Task: estimate the transition-state theory on RPBE result for a single Co adatom on Pt(111) with a quarter monolayer of N (remark: not checked against measurements; the added element's arrangement is assumed; the prefactor is assumed, and may be tenfold off).
Answer: rate constant k_hop(25 °C) per path, easiest direction 150000 s⁻¹, rate constant k_hop(100 °C) per path, easiest direction 6.5e+06 s⁻¹, rate constant k_hop(250 °C) per path, easiest direction 5e+08 s⁻¹ and rate constant k_hop(400 °C) per path, easiest direction 6e+09 s⁻¹